First-principles data

Compound; Symmetry; System; expt.; Theory; Remark; Result
half-Heusler HfIrSb; F-43m; -; -; r2SCAN meta-GGA; -; cell volume per atom 20.8 Å^3/atom
GaAl3As2Sb2; P3m1; -; -; r2SCAN+rVV10+SOC; -; cell volume per atom 25.8 Å^3/atom
AlPSiS; P3m1, #156; -; -; optB88-vdW; -; cell volume per atom 21.5 Å^3/atom
Cd3S2Se; C2; -; -; rVV10; -; highest zone-center phonon frequency of the computed cell 277.3 cm⁻¹
BaCuSb; P-6m2, #187; -; -; HSE06 hybrid DFT; -; theoretical E_g (direct) 1.221 eV
SrCaCdAsSb; Cmc21; -2% uniaxial strain along [100]; -; DFT (PBEsol); -; theoretical E_g (direct) 0.494 eV
LiLu2NbO6; R3, #146; -; -; DFT (PBEsol); -; "frequency of the lowest Γ-point optical mode (negative values denote imaginary frequencies) 109.7 cm⁻¹; average high-frequency dielectric constant 4.397; orientationally averaged refractive index in the long-wavelength limit 2.097; birefringence Δn (n_e − n_o) -0.066"
Mg2Al2Te4Se; P-3m1, #164; ε_[1-100] = +1%, uniaxial; -; ωB97X; -; theoretical E_g (direct) 6.064 eV
SnSiGe2; Pm; -1% uniaxial strain along [010]; -; PET-OMAD-S (machine-learned potential); -; frequency of the lowest Γ-point optical mode (negative values denote imaginary frequencies) 31.16 cm⁻¹
ordered Hg0.25Zn0.75Se; P-43m, #215; -; -; mBJ; -; theoretical band gap E_g 1.83 eV
HfVTa4Nb4; P-1; -; -; PET-OMAD-S (machine-learned potential); -; formation enthalpy 0.05 eV per atom
TaCuGe; P63/mmc, #194; -; -; WC; -; theoretical band gap E_g 0.00 eV
Ta2CrIr; P4/mmm, #123; external pressure of 8 GPa; -; TPSS; -; "near-Fermi-level density of states (DOS, window half-width ≈ 0.2 eV) 0.653 states/eV per atom; mean carrier speed at the Fermi energy 3.947 10⁵ m/s"
Zn3S2Te; P63mc, #186; -; -; DFT (PBEsol); -; cell volume per atom 21.9 Å^3/atom
LuGeNO2; Imma, #74; -; -; DFT (PBEsol); -; conduction-band effective mass 0.78 m₀
alpha-RbN3; I4/mcm; -; formation enthalpy = -0.42 kJ/mol (298 K); DFT-LDA; doubtful: it includes the strain energy of another functional's geometry; formation enthalpy -0.40 eV per atom
ZrSi2; Cmcm; -; -; DFT (PBEsol); -; near-Fermi-level density of states (DOS, window half-width ≈ 0.2 eV) 0.230 states/eV per atom
ordered Zr0.5Ti0.5O2; I-4m2, #119; -; Zr0.5Ti0.5O2 (Pbcn): refractive index = 2.2 (film, at 500 nm); r2SCAN+D3(BJ)-ATM; -; "frequency of the lowest Γ-point optical mode (negative values denote imaginary frequencies) -145.9 cm⁻¹; average high-frequency dielectric constant 5.076; orientationally averaged refractive index in the long-wavelength limit 2.253; birefringence Δn (n_e − n_o) -0.130"
Y2ZnAl; Amm2, #38; -; -; PET-MAD-S 1.6 (machine-learned potential); without LO-TO splitting; highest optical phonon frequency at Γ 278 cm⁻¹
corundum divanadium trioxide; -; +1% (11-20) biaxial strain; -; optB88-vdW; -; net magnetization 0.44 μB per atom
MgSnO3; P21/m; -3% biaxial strain in the (001) plane; -; HSE06+D3(BJ); -; cell volume per atom 12.8 Å^3/atom
NbMoSSe3; P3m1; -; -; r2SCAN+D3(BJ); -; "ρ 6.149 g/cc; ⟨d_NN⟩ 2.518 angstrom; cell parameter a 3.350 angstrom; c 12.72 angstrom; ⟨d_NN⟩ (Mo site, 6-fold coordination) 2.534 angstrom"
ordered Cd0.5Mg0.5S0.5Te0.5; Pmm2, #25; -; -; DFT (PBEsol); -; theoretical E_g (direct) 1.084 eV
Tl2MoO2S2; C2/c, #15; -; -; HSE06 hybrid DFT; -; theoretical band gap E_g 3.02 eV